{"compound": "a free-standing (100) film of 3 cation layers cut from monoclinic (P21/c) ZrO2", "system": "bare", "method": "r²SCAN+rVV10", "remark": "this method missed its lab check", "change from the bulk in the spacing between cation layers 1 and 2 (counted from the face with the higher vacuum level) [%]": -0.8, "change from the bulk in the spacing between cation layers 2 and 3 (counted from the face with the higher vacuum level) [%]": -3.6}
{"compound": "free-standing (210) slab of antipolar orthorhombic (Pbca) HfO₂ with 3 cation layers", "system": "indexed on a 10.0 × 5.2 × 5.0 Å cell, bare", "method": "r²SCAN+rVV10", "remark": "this method missed its lab check; it may have no barrier to the lower form; only metastable", "change from the bulk in the spacing between cation layers 1 and 2 (counted from the face with the higher vacuum level) [%]": -1.9, "change from the bulk in the spacing between cation layers 2 and 3 (counted from the face with the higher vacuum level) [%]": -11.8}
{"compound": "unsupported 8-cation-layer Hf₀.₅Zr₀.₅O₂ (112) slab cleaved from the tetragonal P42/nmc phase", "system": "indexed on a 3.6 × 3.6 × 5.2 Å cell, Hf and Zr in alternate planes, with 1 HF taken up on each face per 37 Å² cell", "method": "r²SCAN+rVV10", "remark": "not checked against measurements; it may have no barrier to the lower form; sensitive to the arrangement of H; only metastable", "change from the bulk in the spacing between cation layers 1 and 2 (counted from the face with the higher vacuum level) [%]": -8.4, "change from the bulk in the spacing between cation layers 2 and 3 (counted from the face with the higher vacuum level) [%]": 4.5, "change from the bulk in the spacing between cation layers 3 and 4 (counted from the face with the higher vacuum level) [%]": 0.1, "change from the bulk in the spacing between cation layers 4 and 5 (counted from the face with the higher vacuum level) [%]": -0.2, "change from the bulk in the spacing between cation layers 5 and 6 (counted from the face with the higher vacuum level) [%]": 0.0, "change from the bulk in the spacing between cation layers 6 and 7 (counted from the face with the higher vacuum level) [%]": 3.3}
{"compound": "freestanding (100)-oriented film of TiO₂ in the α-PbO₂ structure (Pbcn, 10 cation layers thick)", "system": "indexed on a 4.5 × 5.5 × 4.9 Å cell, bare", "method": "r²SCAN+rVV10", "remark": "this method missed its lab check", "change from the bulk in the spacing between cation layers 1 and 2 (counted from the surface, mean of both faces) [%]": -1.2, "change from the bulk in the spacing between cation layers 2 and 3 (counted from the surface, mean of both faces) [%]": -0.4, "change from the bulk in the spacing between cation layers 3 and 4 (counted from the surface, mean of both faces) [%]": -0.1, "change from the bulk in the spacing between cation layers 4 and 5 (counted from the surface, mean of both faces) [%]": -0.1, "change from the bulk in the spacing between cation layers 5 and 6 (counted from the surface, mean of both faces) [%]": -0.1}